Task: estimate the r²SCAN+U result for tetragonal V₂SbO₆ [No. 136].
Answer: crystal density 5.57 g/cm^3 and formation energy ΔEcp relative to the most competing phases -4 meV atom⁻¹